When ordered PbHgSe₀.₅Te₁.₅ (space group R-3m) is calculated with HSE, the density of states within about 0.2 eV of the Fermi level is 0.156 states/eV per atom.

We ran GGA-PBEsol on TiNbN (space group P4/nmm) and found that its energy of formation is -1.24 eV/atom.

When Sc₂RuPd (space group Fm-3m) (at the lattice parameters of Sc₂RuNi) is calculated with r²SCAN, the density of states within about 0.2 eV of the Fermi level is 0.330 states/eV per atom and the mean Fermi velocity is 5.302 10⁵ m/s.

We ran r²SCAN on V₄Mo₃ (space group I4/mmm) and found that its volume is 14.2 Å³/atom.

We ran SevenNet-l3i5 (machine-learned potential) on Hf₅MoRu₄ (space group P4/mmm) and found that its energy of formation is -0.68 eV/atom.

We ran r²SCAN on BaPdSiGe2 (space group I4mm) (+2.25% biaxial strain in the (001) plane) and found that its strain normal to the (001) plane is -1.761 %.

When HfTi2V2N5 (space group R3m) is calculated with r²SCAN, the density is 7.735 g/cm³, the mean distance to the nearest neighbour is 2.110 Å, the lattice constant a is 3.018 Å, the lattice constant c is 36.44 Å and the mean distance from the V site to its 6 nearest neighbours is 2.099 Å.

When ScBiO₄ (space group Cmmm) ((010)-plane biaxial strain: +1%) is calculated with r²SCAN, the volume is 13.2 Å³/atom.